We ran DFT-r2SCAN on rhombohedral Zn3Pd3Mg in R-3m and found that its average Mg Bader charge is 1.58 e, its average Pd Bader charge is -0.85 e and its average Zn Bader charge is 0.33 e.